DFT results

Formula	System	Method	Remark	Result
CsCl-type RuAl(110) / 6 atomic planes of rock-salt TiN(001) / CsCl-type RuAl(110) junction	listed from the bottom up, matched at 7:10:7 surface cells, strained by up to 0.9%, each crystal's close-packed rows turned from the last one's by 9° then 9°	DFT-r2SCAN	an idealized interface	interlayer spacing (between the TiN and the upper RuAl) 2.42 Å; shortest N-Al distance (between the TiN and the upper RuAl) 2.42 Å; shortest N-Ru distance (between the TiN and the upper RuAl) 2.12 Å; shortest Ti-Al distance (between the TiN and the upper RuAl) 2.79 Å; shortest Ti-Ru distance (between the TiN and the upper RuAl) 2.25 Å
the C11b MoSi2(110) / 2 atomic planes of rock-salt TiN(001) / C11b MoSi2(110) junction	listed from the bottom up, matched at 6:12:6 surface cells, strained by up to 2.5%, each crystal's close-packed rows turned from the last one's by 3° then 3°	DFT-r2SCAN	an idealized interface	interlayer spacing (between the lower MoSi2 and the TiN) 2.60 Å; shortest Si-N distance (between the lower MoSi2 and the TiN) 2.73 Å; shortest Si-Ti distance (between the lower MoSi2 and the TiN) 2.57 Å; shortest Mo-N distance (between the lower MoSi2 and the TiN) 2.32 Å; shortest Mo-Ti distance (between the lower MoSi2 and the TiN) 2.87 Å